Simulation summary

Ba2AlNbO6 (Fm-3m), +1.2% uniaxial strain along [111] by DFT-PBEsol -> frequency of the lowest Γ-point optical mode (negative values denote imaginary frequencies) 128.6 cm⁻¹, average ε$_{∞}$ 4.945, polarization-averaged long-wavelength refractive index 2.224, birefringence (n$_{e}$ − n$_{o}$) 0.005
2H-SiC (P63mc), +2.4% shear strain between [11-20] and [1-100] by GFN1-xTB (tight binding) -> frequency of the lowest Γ-point optical mode (negative values denote imaginary frequencies) 232.4 cm⁻¹
Ba3Mg2Cu2P4 (P-3m1), on the lattice of Ba3Mg2Cu2As4 by DFT-PBEsol -> frequency of the lowest Γ-point optical mode (negative values denote imaginary frequencies) 47.13 cm⁻¹
Rb2NaP (P63/mmc), -0.75% biaxial strain in the (0001) plane by DFT-PBEsol -> frequency of the lowest Γ-point optical mode (negative values denote imaginary frequencies) 53.31 cm⁻¹
Zr$_{5}$Cd (Cmmm) by DFT-HSE06 -> frequency of the lowest Γ-point optical mode (negative values denote imaginary frequencies) 85.96 cm⁻¹
Ti2Co3NiAl6 (I4mm) by DFT-r2SCAN -> frequency of the lowest Γ-point optical mode (negative values denote imaginary frequencies) 156.2 cm⁻¹
BaCu$_{2}$Al (R-3m), +2.25% uniaxial strain along [0001], other dimensions held by PET-MAD-S 1.6 (machine-learned potential) (remark: doubtful: a control may not isolate what it is meant to, or may not be quite as described) -> frequency of the lowest Γ-point optical mode (negative values denote imaginary frequencies) 50.11 cm⁻¹
MgAl$_{2}$TiO$_{6}$ (R3), -3.6% uniaxial strain along [0001], other dimensions held by rigid-ion Morse (force field) -> frequency of the lowest Γ-point optical mode (negative values denote imaginary frequencies) 252.5 cm⁻¹
ordered CdS$_{0.25}$Se$_{0.75}$ (R-3m) by DFT-PBEsol -> frequency of the lowest Γ-point optical mode (negative values denote imaginary frequencies) -52.81 cm⁻¹
sodalite-type Mg$_{4}$P$_{6}$N$_{12}$S by DFT-r2SCAN -> frequency of the lowest Γ-point optical mode (negative values denote imaginary frequencies) 173.1 cm⁻¹
InVO4 (I41/a), on the lattice of ScVO4 by DFT-r2SCAN -> frequency of the lowest Γ-point optical mode (negative values denote imaginary frequencies) 142.8 cm⁻¹, average ε$_{∞}$ 5.358, polarization-averaged long-wavelength refractive index 2.315, birefringence (n$_{e}$ − n$_{o}$) -0.125
MnAl$_{5}$ (P-62m), +1% biaxial strain in the (0001) plane by DFT-PBEsol -> frequency of the lowest Γ-point optical mode (negative values denote imaginary frequencies) 170.3 cm⁻¹